Computed values

According to PBEsol, Ca2CoMoO6 (I4/m) has a DOS within ~0.4 eV of EF of 0.377 states/eV per atom and a maximum spin magnetic moment on a single atom of 2.549 Bohr magnetons.

At the HSE12s level, iron at the platinum position (next to 3 Ca, 3 In, 1 La and 4 Pt) in CaLaPt4In2 (P-6m2) (1/16 substitution) shows a DOS within ~0.4 eV of EF of 0.384 states/eV per atom, a spin polarization ratio near the Fermi energy of -3.23 % and a maximum spin magnetic moment on a single atom of 3.743 Bohr magnetons.

At the r2SCAN level, Sc4RuIr3 (I4/mmm) shows a DOS within ~0.4 eV of EF of 0.286 states/eV per atom.

At the r2SCAN level, Ti3MnFe2 (P4/mmm) shows a DOS within ~0.4 eV of EF of 0.457 states/eV per atom, a spin polarization ratio near the Fermi energy of -49.61 % and a maximum spin magnetic moment on a single atom of 1.477 Bohr magnetons.

At the r2SCAN level, silicon at the platinum position in PtIn2 (Fm-3m) (12.5% Si doping) shows a DOS within ~0.4 eV of EF of 0.346 states/eV per atom.

According to LDA, Ni2AuIn2 (P3m1) has a DOS within ~0.4 eV of EF of 0.572 states/eV per atom.

At the MS-PBEl level, Ti7RhAl4C4 (P-3m1) (middle pair) shows a DOS within ~0.4 eV of EF of 0.441 states/eV per atom.

According to PBEsol, copper at the cobalt position in NaGdCoWO6 (P2_1) (1/4 substitution) has a DOS within ~0.4 eV of EF of 0.356 states/eV per atom, a spin polarization ratio near the Fermi energy of -84.22 %, a total spin moment per cell of 38 Bohr magnetons and a maximum spin magnetic moment on a single atom of 6.860 Bohr magnetons.

At the PBEsol level, Sn7Ge4Si3 (Cm) shows a DOS within ~0.4 eV of EF of 0.139 states/eV per atom.

At the HSE06 level, Co6PtNi2Al3 (P-1) shows a DOS within ~0.4 eV of EF of 0.287 states/eV per atom, a spin polarization ratio near the Fermi energy of -14.87 % and a maximum spin magnetic moment on a single atom of 1.991 Bohr magnetons.

According to WC, A15 V3Pd (Pm-3n) has a DOS within ~0.4 eV of EF of 1.356 states/eV per atom.

According to HSE12, arsenic at the germanium position (site 3 of 7) in Sn3Ge7Si2 (Cm) (1/21 substitution) has a DOS within ~0.4 eV of EF of 0.136 states/eV per atom.

At the PBEsol level, a neutral vacant indium site (9-fold site) in Au5In3 (Cmcm) (32-atom simulation cell) shows a DOS within ~0.4 eV of EF of 0.346 states/eV per atom.

According to optB86b-vdW, Ta6RhPt5 (Immm) has a DOS within ~0.4 eV of EF of 0.602 states/eV per atom.

At the r2SCAN+SOC level, phosphorus at the oxygen position (next to 1 Ir and 1 W) in IrWO5 (Pm) (1/20 substitution) shows a DOS within ~0.4 eV of EF of 0.291 states/eV per atom.

At the TM level, Hf2NbCN2 (I4mm) shows a DOS within ~0.4 eV of EF of 0.315 states/eV per atom.